Simulation summary

amorphous SiO2 with 4.1 OH per nm², reaction O-H* + InCp → O-In* + CpH (InCp = (cyclopentadienyl)indium) at a full inhibitor layer of (dimethylamino)trimethylsilane (bound by SiMe3(NMe2) + H* → SiC3H9* + C2H7N; 2.8 per nm²), 1.45 nm² cell, gas at 10 Pa by transition-state theory on ωB97M-V//r2SCAN+rVV10 (remark: not checked against measurements; one patch of a glass that a learned potential made; the slab has a lower form; with estimated vibrations) → Arrhenius activation energy for reaction from the adsorbed state (250 °C) 1.51 eV, log10(k/s⁻¹) from the adsorbed state at 250 °C -1.5, log10 of the rate constant of the reverse reaction in s⁻¹ at 250 °C -0.1, log10 of the reaction probability at 250 °C -13.6
F-doped (11$\bar{2}$2)[1$\bar{1}$00] symmetric tilt GB in hcp Ru, area per solute atom of 0.95 nm² by PBEsol (remark: only its sign in r2SCAN was checked against measurements) → free-surface minus interface segregation energy per solute atom (Rice-Wang, negative = embrittling), with the solute at its as-cleaved surface site -4.01 eV
CH$_{3}$C(O)$_{2}$N adsorbate on Cu(111) by optB88-vdW//rev-vdW-DF2 (remark: the same calculation in rev-vdW-DF2 missed its lab check; some starts fell apart, so it may be short-lived) → formation energy relative to CH$_{4}$(g), NH$_{3}$(g), H$_{2}$O(g) and H$_{2}$(g) 4.52 eV
(5 5 7) aluminum surface (No. 225), stepped surface with (111) terraces, unreconstructed by RPBE on rescaled PBEsol geometries (remark: not checked against measurements) → WF 4.05 eV; vs expt.: Al (Fm-3m): work function = 4.1 eV (gate electrode metal)